DFT results

Compound, Functional, Remark, Result
"amorphous Se-As-Si-Ge (29 at.% As, 22 at.% Si and 19 at.% Ge, balance Se)", r²SCAN+rVV10, a learned potential made the glass, mean Born charge (As) -0.52 e; mean Born charge (Ge) 1.53 e; mean Born charge (Se) -1.68 e; mean Born charge (Si) 1.79 e
amorphous hafnium yttrium tantalum oxide (Hf0.56Y0.34Ta0.1O1.88), r²SCAN+rVV10, a learned potential made the glass, mean Born charge (Hf) 4.88 e; mean Born charge (O) -2.47 e; mean Born charge (Ta) 5.68 e; mean Born charge (Y) 3.93 e
amorphous Si68Al32 oxynitride with 49% N, r²SCAN+rVV10, a learned potential made the glass, mean Born charge (Al) 2.83 e; mean Born charge (N) -2.24 e; mean Born charge (O) -1.93 e; mean Born charge (Si) 3.19 e
amorphous ITZO (Zn:Sn:In = 60:23:17), r²SCAN+rVV10, a learned potential made the glass, mean Born charge (In) 3.23 e; mean Born charge (O) -2.09 e; mean Born charge (Sn) 3.92 e; mean Born charge (Zn) 2.15 e
amorphous Hf60Al20Zr20 oxide, r²SCAN+rVV10, a learned potential made the glass, mean Born charge (Al) 3.05 e; mean Born charge (Hf) 4.97 e; mean Born charge (O) -2.43 e; mean Born charge (Zr) 5.07 e
amorphous aluminum yttrium potassium oxide (Al0.77Y0.12K0.11O1.39), r²SCAN+rVV10, a learned potential made the glass, mean Born charge (Al) 2.64 e; mean Born charge (K) 1.21 e; mean Born charge (O) -1.86 e; mean Born charge (Y) 3.49 e
"amorphous SiON (38.9 at.% Si, 27.5 at.% O and 33.6 at.% N)", r²SCAN+rVV10, a learned potential made the glass, mean Born charge (N) -2.25 e; mean Born charge (O) -1.89 e; mean Born charge (Si) 3.27 e
amorphous Si42S58, r²SCAN+rVV10, a learned potential made the glass, mean Born charge (S) -1.28 e; mean Born charge (Si) 1.77 e
amorphous zirconium silicon lanthanum oxide (Zr0.55Si0.37La0.08O1.96), r²SCAN+rVV10, a learned potential made the glass, mean Born charge (La) 4.21 e; mean Born charge (O) -2.23 e; mean Born charge (Si) 3.56 e; mean Born charge (Zr) 4.95 e
amorphous Ti35Si33Nb32 oxide, r²SCAN+rVV10, a learned potential made the glass, mean Born charge (Nb) 5.79 e; mean Born charge (O) -2.23 e; mean Born charge (Si) 3.92 e; mean Born charge (Ti) 4.72 e
amorphous aluminum zirconium silicon lithium oxide (Al0.73Zr0.1Si0.09Li0.08O1.515), r²SCAN+rVV10, a learned potential made the glass, mean Born charge (Al) 2.78 e; mean Born charge (Li) 1.08 e; mean Born charge (O) -1.89 e; mean Born charge (Si) 3.26 e; mean Born charge (Zr) 4.50 e
amorphous aluminum strontium oxide (Al0.6Sr0.4O1.3), r²SCAN+rVV10, a learned potential made the glass, mean Born charge (Al) 2.49 e; mean Born charge (O) -1.89 e; mean Born charge (Sr) 2.40 e